Calculations on the (100) face of V₂MoO₆ in P4₂/mnm (d_slab = 9.3 Å) with HSE (remark: doubtful: it includes the strain energy of another functional's geometry) yield a surface energy of -0.62 J m-2.

Calculations on ScIn₃GaN₅ in R3m with GGA-PBEsol yield a volume of 14.4 A^3/atom.

Calculations on a two-dimensional (2D) nanosheet of GaAl₂Te₃ in C2/m (1-layer-thick film) with HSE06+D3(BJ) yield an IP of 5.40 eV.

Calculations on a neutral Ni-on-Zn antisite defect (site 3 of 3) in Ni₄AuZn₃ in Pmma (supercell size: 32 atoms, reference: pure elements) with vdW-DF-cx (remark: doubtful: it includes the strain energy of another functional's geometry) yield a formation energy of 0.70 eV.

Calculations on a (100)-oriented film of ZnIn₈ (~10 Å thick ({110} of the parent cubic lattice)) with r²SCAN yield an electronic density of states near the Fermi level (within about 0.2 eV) of 0.455 states/eV per atom.

With r²SCAN, we obtain for InGa₃Al₂N₆ in R3 a cell parameter a of 5.579 angstrom, a lattice parameter c of 15.60 angstrom, a mass density of 5.473 g/cm^3, a mean nearest-neighbor separation of 1.928 angstrom and an Al–neighbour distance averaged over the 4 closest atoms of 1.893 angstrom.

Calculations on the (010) face of RbAgH₂Br₄ in I222 (d_slab = 8.1 Å) with HSE yield a distance between the top and bottom atomic planes of the slab of 7.227 angstrom and a shortest interatomic distance of 1.490 angstrom.

With CHGNet 0.3.0 (machine-learned potential), we obtain for the (111) surface of MnSb2 in Pa-3 (7.5 Å film) a surface energy of 0.38 J m-2.

Calculations on a (101̄0)-oriented film of Nb₂IrAl₃ (thickness t ≈ 9 Å (ordered-cell indices), Co substitution at the outermost Al sites) with r²SCAN (remark: doubtful: the cell isn't fully relaxed) yield a magnetic moment of 0.13 μ_B/atom.

Calculations on Ga on the Al site (site 1 of 2) in YNi₂Al₃ in P6/mmm (1 of 18 replaced) with r2SCAN-L (remark: doubtful: it includes the strain energy of another functional's geometry) yield a substitution energy of 0.21 eV.

Calculations on Ca₆SeTe₅ in C2/m with r²SCAN yield a cell parameter a of 7.741 angstrom, a b-axis length of 13.40 angstrom, a lattice parameter c of 7.736 angstrom, a mass density of 4.203 g/cm^3, a mean nearest-neighbor separation of 3.102 angstrom and a conventional unit-cell parameter β of 109.5 degrees.

With vdW-DF3-opt1, we obtain for Sr₂Zn₂In₃Ga₃ in C2 an electronic density of states near the Fermi level (within about 0.4 eV) of 0.332 states/eV per atom and an excess enthalpy over a mechanical mixture of I4mm SrZnIn₃ and I4mm SrZnGa₃ of 24.92 meV/atom.